electron-induced cleavage of a free BH2(OH) molecule into neutral BH2, the OH⁺ fragment ion and 2 outgoing electrons by B2GP-PLYP-D3(BJ)//ωB97X-D3(BJ) (remark: not checked against measurements) -> thermochemical threshold at 0 K 19.34 eV
gas-phase ion-pair formation e⁻ + Re(O)Me → ReMe⁺ + O⁻ + e⁻ by PBE0-D3(BJ)//ωB97X-D3(BJ) (remark: not checked against measurements; includes a large, rough spin-orbit shift) -> thermochemical threshold at 0 K 11.97 eV
gas-phase DEA reaction TaHF3 + e⁻ → TaF3⁻ + H by CCSD(T)//ωB97X-D3(BJ) (remark: not checked against measurements) -> thermochemical threshold at 0 K 1.75 eV
gas-phase dissociative ionization e⁻ + ReO3Me → ReO3 + CH3⁺ + 2 e⁻ by B2GP-PLYP-D3(BJ)//ωB97X-D3(BJ) (remark: not checked against measurements) -> thermochemical threshold at 0 K 13.32 eV